hexagonal TaN (space group P-6m2, #187), WC prototype, tensile loading in the [0001] direction at fixed hydrostatic pressure P = 8 GPa, other stresses relaxed, stress and strain referenced to equilibrium at P by r2SCAN (remark: past the first instability in r2SCAN) -> deformation enthalpy at 17.5% elongation 654.6 meV atom⁻¹, deformation enthalpy at 20% elongation 824.4 meV atom⁻¹, deformation enthalpy at 22.5% elongation 1005.8 meV atom⁻¹, deformation enthalpy at 25% elongation 1196.8 meV atom⁻¹, deformation enthalpy at 27.5% elongation 1395.3 meV atom⁻¹, deformation enthalpy at 30% elongation 1599.0 meV atom⁻¹